Calculated properties

the reaction AlH3Br* → AlH3* + Br* on Al-terminated γ-TiAl(110); rev-vdW-DF2 (remark: this method missed its lab check; a bond is so stretched that an adsorbate may be little more than its pieces); activation barrier from the adsorbed reactant 0.58 eV
initially bare wurtzite ZnO(10-10), after replacing 3.0 O per nm² by 2 F each, 1.34 nm² cell; HSE06//r²SCAN+rVV10; highest occupied level of the slab (relative to vacuum) -7.67 eV; lowest unoccupied level of the slab (relative to vacuum) -5.10 eV
rhombohedral LiNbO₃ (space group R3c, no. 161), structure type LiNbO₃, uniaxial strain ⊥ (10-10), laterally clamped; GGA-PBEsol; true tensile stress (at 1.2% tensile strain) 2.25 GPa; true tensile stress (at 3% tensile strain) 5.20 GPa; true tensile stress (at 6% tensile strain) 8.78 GPa; true tensile stress (at 7.5% tensile strain) 9.61 GPa; true tensile stress (at 8.1% tensile strain) 9.61 GPa; true tensile stress (at 9% tensile strain) 9.53 GPa
a-Si₃N₄ surface at coverages of 4.3 nm⁻² for NH₂ and 4.3 nm⁻² for NH, B atom (in B2H6; bonded to 4 H) of reacted B2H6 (rearranged), coverage 0.86 × 10¹⁴ cm⁻²; r²SCAN on r²SCAN+rVV10 geometries (remark: one small patch, and a learned potential made the glass; the surface is metastable, as it has a lower form; other products may be lower); Bader charge of B (ground state) 1.76 e; Bader charge of B (with the core hole, counting its charge) -0.04 e; adsorbate's gain of Bader electrons with the core hole (which overstates the charge transfer) 0.13
orthorhombic ScSi (space group Cmcm, no. 63), scandium–silicon divacancy; RPBE (remark: the same calculation in r2SCAN missed its lab check on diffusion in compounds); migration barrier (along c) 1.30 eV; activation energy of diffusion, formation plus migration (along c, stoichiometric crystal at 300 °C) 4.41 eV
gaseous InBr2(OMe2), name: dibromo(dimethyl ether)indium; ωB97M-V//ωB97X-D3(BJ) (remark: not checked against measurements); adiabatic electron affinity 2.89 eV
amorphous InGaZnO₄, 11 O atoms (those within 4 Å of the defect) at interstitial H (charge -1; as H on metal; nearest metals Zn at 1.7 Å, In at 1.9 Å, Zn at 2.6 Å, Zn at 3.4 Å and Ga at 3.4 Å); r²SCAN (remark: not checked against measurements; a learned potential made the glass; usually not the lowest form at this charge; without the cell's charged background, about 0.2 eV higher per unit of positive charge); mean initial-state O 1s binding-energy shift (relative to the same atoms without the defect) 0.05 eV
zinc-blende GaAs, gadolinium substitutional on gallium, neutral, defect concentration 1 × 10²⁰ cm⁻³; PBEsol (partly with r²SCAN force constants) + T-matrix and Boltzmann transport (remark: the same calculation in r2SCAN missed its lab check; from a small supercell, whose images affect the defect strongly); lattice thermal conductivity at 300 K (with only the defect's mass change) 25.3 W/(m K); lattice thermal conductivity at 300 K (with only the defect's force-constant change) 17.5 W/(m K)
polar orthorhombic (Pca21) ZrO2 with La on 6.25% of the cation sites, Ti on 3.12% of the cation sites and compensating vacancies on 1.56% of the O sites, stress-free, one quasi-random Zr29La2TiO63 cell, single domain, axis 1 the long one and 3 along the polarization as counted from fluorite; HSE (remark: not checked against measurements); elastic constant C44 78 GPa; elastic constant C55 58 GPa; elastic constant C66 96 GPa
zinc-blende InP, tin substitutional on indium, defect charge of +1; GGA-PBEsol; distance from Sn to P (the 4 nearest P) 2.54 Å; stretching force constant between Sn and P (the 4 nearest P) 5.8 eV/Å²
*CCHCHCHCCHCH₂CO → *CCHCHCHCCCH₂CO + *H over Rh(211); optB88-vdW//rev-vdW-DF2 (remark: the same calculation in rev-vdW-DF2 missed its lab check); activation barrier from the adsorbed reactant 0.62 eV
H interstitial defect in amorphous Ga₂O₃; HSE (remark: a learned potential made the glass; not checked against measurements; leaves out levels buried in the valence band; some of its traps are shallow in r2SCAN, and may ionise in a larger cell); standard deviation over sites of the filled Kohn-Sham defect level (charge -1, as a hydroxyl beside two trapped electrons) 0.51 eV
wurtzite GaN (space group P6₃mc, no. 186), aluminum–vacancy defect pair (Al_Ga–V_Ga), charge -1, spin 1, about C1 symmetry, nucleus: Ga with 4 N at 1.92 to 1.96 Å, 1.92 Å from the atom with the most spin, the 2nd highest in isotropic coupling's size of 3 such; PBEsol on HSE06 geometries; quadrupole coupling eQVzz/h of ⁶⁹Ga 11.1 MHz; net spin on the atom (in its Voronoi cell) -0.002 electrons
Cu native-oxide surrogate, Cu₂O(100) with 5.6 bridging OH per square nanometer, reaction Ru(chd)(CO)3 → Ru(chd)(CO)2* + CO (Ru(chd)(CO)3 = tricarbonyl(1,3-cyclohexadiene)ruthenium), lateral cell area 1.43 nm², under 10 Pa of gas; transition-state theory on rev-vdW-DF2//r²SCAN+rVV10 (remark: not checked against measurements); Arrhenius activation energy of desorption of the gaseous product (250 °C) 0.52 eV; log10 of the rate constant of desorption of the gaseous product in s⁻¹ (250 °C) 11.3
diamond cubic Si (space group Fd-3m, no. 227), zinc–iron defect pair (Zn_Si–Feᵢ), charge 0, spin 2, about Cs symmetry, nucleus: Si with 3 Si at 2.35 to 2.39 Å, 1 Zn at 2.47 Å and 1 Fe at 2.56 Å, 2.56 Å from the atom with the most spin, mean of 2 alike; PBEsol on HSE06 geometries (remark: the isotropic part lacks core polarization); isotropic ²⁹Si hyperfine coupling a -11.6 MHz; axial ²⁹Si hyperfine coupling b (A∥ = a + 2b) -4.06 MHz
the aqueous cleavage of the Si-N bond of Si(OH)3-N(SiH3)2 (a cluster model of silicon nitride) by NH2O⁻, 3 further explicit waters, etchant at 1 mol/L, associative path; ωB97M-V/SMD//B3LYP-D4 (remark: this method missed its lab check; ωB97M-V's Si-N barriers are far below those from measured etch rates); Gibbs energy barrier at 25 °C (largest rise from the reactants or any minimum reached first) 70.7 kJ/mol; log10 of the Eyring rate per bond in s⁻¹ (25 °C, 1 mol/L of etchant) 0.4; log10 of the second-order Eyring rate constant per bond in L mol⁻¹ s⁻¹ (25 °C, dilute limit) 5.6